crystal & case & method & remark & average interatomic distance in the bonds that stretch [angstrom] \\
\hline
bare AlN(10-10) & band of the C-H stretch of CH3 bonded to Al and Si (one mode per cell) at the reacting site after the step SiMe3(NMe2) → SiMe3* + NMe2*, 0.9 nm² cell & rev-vdW-DF2 & the product may have lower forms & 1.106 \\